First-principles data

low-density non-crystalline InGaZnO4 (mass density 4.75 g/cm³), O atom (of a hydroxyl; neighbours Zn at 2.03 Å (which has 4 O), Zn at 2.09 Å (4 O), In at 2.15 Å (5 O); H at 0.980 Å; 0.98 Å from the defect) at interstitial H (charge +1; as a hydroxyl; nearest metals Zn at 2.4 Å, In at 2.5 Å, Zn at 2.8 Å, Zn at 2.9 Å and Ga at 3.2 Å) / LAK ΔSCF on r2SCAN geometries (remark: a learned potential made the glass; includes a lasting rearrangement of the glass; without the cell's charged background, about 0.2 eV higher per unit of positive charge) / core-level O 1s binding-energy shift (relative to its element's mean in the defect-free film) 1.47 eV